First-principles data

Crystal & Symmetry & Case & Functional & Remark & Result \\
\hline
interstitial Ag atom in amorphous hydrogenated silicon carbonitride, a-SiCN:H, containing 21 at.% H & - & q = 0, average of the lowest-energy sites of the cells & r2SCAN & the glass is a bond-switching model; charge or spin leaves the guest in some cells; the guest binds to a flaw of the glass in some cells & Bader charge of Ag 0.15 e; net spin moment 1 μB \\
Ru2Al3 & I4/mmm & Ag migration by the vacancy mechanism, on Ru's site, paired with a vacancy of Ru & r2SCAN & - & Bader charge of Ag (at the transition state) -1.40 e; magnetic moment of Ag (at the transition state) 0 μB; relaxation volume (at the transition state) 8.3 Å³; shortest Ag-Al distance (at the transition state) 2.60 Å; shortest Ag-Ru distance (at the transition state) 2.93 Å \\
V2N & P-31m & nitrogen-site silver, energetically preferred site among the inequivalent ones & r2SCAN & - & Bader charge of Ag -1.18 e; magnetic moment of Ag 0 μB; relaxation volume 15.3 Å³; shortest Ag-V distance 2.27 Å \\
rutile TiO2 & P4_2/mnm & titanium-site silver, charge +1, atom: Ag with 6 O at 1.99 to 2.00 Å, part of the defect & r2SCAN & metastable, as the same atoms form a lower defect & Bader charge of Ag (ground state) 1.53 e \\